According to MGGAC, Ag2InBi3 [Amm2] (+1% biaxial strain in the (001) plane) has a computed bandgap energy of 0.00 eV.
According to PET-OMat-S+D3(BJ) (machine-learned potential), C12H4F4Cl2O2 [P-1] (remark: doubtful: it relaxed to a cell whose proportions differ from the given one's by over 8%) has an average volume per atom of 12.9 Å³/atom.
According to LMBJ, monoclinic HfS6Zr2 [C2/m] has a computed bandgap energy of 1.46 eV.
At the DFT (LDA) level, HfNi6Sb [P4/mmm] (remark: doubtful: it includes the strain energy of another functional's geometry) shows an E_f of -0.34 eV atom⁻¹.
According to r2SCAN+D3(BJ), trigonal Hf3S7SeSn [P3m1] has an E_f of -1.52 eV atom⁻¹.
At the HSE06+D3 level, rhombohedral Lu2S3 (lutetium sesquisulfide) [R-3m] (in the Sc2S3 lattice) shows a strong-absorption onset (α = 10 μm⁻¹) of 3.584 eV, a reflectivity at 589 nm of 19.36 %, a refractive index n (λ = 589 nm) of 2.572, an imaginary refractive index (589 nm) of 0.000, a refractive index n (λ = 193 nm) of 2.259 and an imaginary refractive index (193 nm) of 1.581.
At the r2SCAN+rVV10 level, monoclinic HfMoSe8Sn2 [C2/m] (ε_biax = -1.5% in the (010) plane) shows an a-axis lattice constant of 11.91 Å, a unit-cell edge length b of 7.484 Å, a lattice constant c of 8.843 Å, a volumetric mass density of 6.453 g cm⁻³, a mean nearest-neighbour (NN) spacing of 2.623 Å and a min. Mo–1NN distance of 2.591 Å.
According to AM05, tetragonal Ag2CaGe2 [I4/mmm] has a DOS within ~0.2 eV of EF of 0.294 states/eV per atom.